HSE06 run on ordered Hf0.5Zr0.5Se2, two-dimensional crystal, +3% uniaxial strain along a shortest lattice vector, other dimensions held finished: theoretical band gap = 1.1 eV
PBEsol run on hafnium zirconium nitride Hf4Zr3N7 [R-3m, rhombohedral], +1% uniaxial strain along [0001], other dimensions held finished: theoretical band gap = 0.0 eV